First-principles data

Crystal	Symmetry	Case	Theory	Remark	Result
isolated Hf atom on defective free-standing ML GaS (one V_S, upper face)	-	-	HSE06+rVV10 on r2SCAN+rVV10 geometries	the same calculation in r2SCAN+rVV10 missed its lab check	depth of the deepest binding site below the free-atom energy (positive if bound) 6.35 eV; transition-state energy relative to the isolated atom, for passage through the sheet -2.36 eV; energy at the global minimum site vs. adatom on the pristine sheet -5.41 eV; ΔE_TS for passing through the sheet (ref. adatom on pristine sheet) -1.43 eV
Al2Mg	I41/amd, #141	-	r2SCAN	not checked against measurements	λ_ep 0.460; transport electron-phonon coupling constant λ_tr along a 0.409; λ_tr along the c axis 0.417; ω_log 22.6 meV
indium arsenide	F-43m, #216	30° Shockley partial dislocation, Burgers vector 1/6⟨112⟩, line along ⟨110⟩, glide plane (111), core structure: glide set, with its core atoms paired along the line, dipole array with cores 21 Å apart	r2SCAN	not checked against measurements	pre-logarithmic factor of the dislocation elastic energy 0.094 eV/Å; ΔV/L, averaged over the As and In cores 1.6 Å³/Å
HiPr-amd adsorbed on Al/Co-terminated CoAl(110)	-	HiPr-amd: N,N'-diisopropylacetamidine	r2SCAN+rVV10//rev-vdW-DF2	the same calculation in rev-vdW-DF2 missed its lab check on binding energies; the program warned about an electronic state; the slab's lower magnetic state isn't used	adsorption Gibbs free energy ΔG_ads(T, p) at T = 200 °C and p = 10 Pa, harmonic approximation -0.33 eV; adsorption Gibbs free energy ΔG_ads(T, p) at T = 300 °C and p = 10 Pa, harmonic approximation 0.01 eV; adsorption Gibbs free energy ΔG_ads(T, p) at T = 400 °C and p = 10 Pa, harmonic approximation 0.34 eV
wurtzite GaN	P63mc	interstitial H, charge 0, spin 1/2, about C3v symmetry, nucleus: Ga with 4 N at 1.94 to 1.95 Å, 4.06 Å from the atom with the most spin, mean of 3 alike	PBEsol on HSE06 geometries	this charge is never the stable one; the isotropic part lacks core polarization	isotropic hyperfine parameter a(⁶⁹Ga) 102 MHz; b(⁶⁹Ga) (axial hf term, A∥ = a + 2b) 7.05 MHz
bromellite (beryllium oxide)	-	Si at an interstitial site (Si_i)	r2SCAN	the spin is unsure; a lower state may be missing	μ_Si in the PAW sphere at defect charge state q = -1 0.26 μ_B
tetragonal (P42/nmc) phase of ZrO2 doped with Mn on 6.25% of cation sites, with 3.12% of the O sites vacant for charge compensation	-	zero stress, one Zr30Mn2O62 special quasirandom structure (SQS)	HSE06	not checked against measurements	average ion-clamped dielectric constant ε_∞ 4.66
adsorbate-free Ru(0001)	-	band of the N-H stretch of NH bonded to N and two Ru (one mode per cell) at the reacting site after the step N2H4 → NHNH2* + H* (N2H4 dissociates at a bond to H), cell area 1.0 nm²	rev-vdW-DF2	not checked against measurements; the product may have lower forms	IR intensity per cell with the field normal to the surface 1.3 km/mol
clean C54-TiSi2(001)	-	surface Ti atom (bonded to 8 Si, and to S of the adsorbate; level with the adsorbate-free surface's top heavy atom) beside intact adsorbed H2S, surface coverage 0.64 nm⁻²	r2SCAN+rVV10	the thin slab distorts; the surface is metastable, as it has a lower form; at best metastable, as a reacted form is lower	smallest bond length d(Ti–Si) 2.55 angstrom; length of the longest titanium–silicon bond 2.89 angstrom; distance from surface Ti to the bonded S atom of the adsorbate 2.61 angstrom
amorphous SiO2 with 4.1 OH per nm²	-	reaction [C4H10O3P]* + Ru(tmm)(CO)3 → [C4H10O3P]Ru(tmm)(CO)2* + CO (Ru(tmm)(CO)3 = tricarbonyl(trimethylenemethane)ruthenium) at a full inhibitor layer of butylphosphonic acid (bound by BuPO3H2 + OH* → PC4H10O3* + H2O; 3.4 per nm²), 1.45 nm² cell, gas at 10 Pa	transition-state theory on rev-vdW-DF2//r2SCAN+rVV10	not checked against measurements; one patch of a glass that a learned potential made; the slab has a lower form; with estimated vibrations	E_a for desorption of the gaseous product (Arrhenius, 250 °C) 0.27 eV; log10 k_des (k_des in s⁻¹) for the gaseous product at 250 °C 12.5
clean copper (111) surface	-	reaction aniline → NHPh* + H* (by N-H scission), 0.88 nm² surface unit cell, gas-phase pressure of 10 Pa	transition-state theory on r2SCAN+rVV10	this method missed its lab check on sticking probabilities	Arrhenius activation energy of the reaction from the adsorbed state at 250 °C 1.00 eV; log10 of the prefactor of the reaction from the adsorbed state in s⁻¹ at 250 °C 12.5; log10(k/s⁻¹) from the adsorbed state at 250 °C 2.9; log10(k_rev/s⁻¹) at 250 °C 5.4; log10 of the reaction probability per surface collision at 250 °C -3.9
gas-phase reaction GaMe2Cl + NH3 → GaMeCl(NH2) + CH4	-	-	CCSD(T)//PBE0-D3(BJ)	not checked against measurements; the barrier from the reactants' complex may be much higher	single-step enthalpy barrier at 298 K from separated reactants 84.0 kJ mol⁻¹